## HCOOH* + F* -> HCOO* + HF* on Mo (111)
rev-vdW-DF2 results
remark: this method missed its lab check
activation energy E_a (reference: reactants adsorbed separately): 0.48 eV

## CH2C* + O* -> CHC* + OH* on Rh (111)
r2SCAN+rVV10//rev-vdW-DF2 results
remark: the same calculation in rev-vdW-DF2 missed its lab check; the slab's lower magnetic state isn't used
activation energy E_a (reference: reactants adsorbed separately): 1.64 eV

## RuO(OH)* + H* -> RuO* + H2O* on Ru (10-15)
rev-vdW-DF2 results
remark: this method missed its lab check
activation energy E_a (reference: reactants adsorbed separately): 1.49 eV

## the reaction Ir(MeCp)(chd)* + O* → Ir(cyclo[C(CH2)CHCHCHCH])(chd)* + OH* on Ir(111), chd: 1,3-cyclohexadiene
rev-vdW-DF2 results
remark: this method missed its lab check
activation energy E_a (reference: reactants adsorbed separately): 0.97 eV

## CH3C(O)CH2O* + O* -> CH2C(O)CH2O* + OH* on Cu (111)
rev-vdW-DF2 results
remark: this method missed its lab check
activation energy E_a (reference: reactants adsorbed separately): 0.34 eV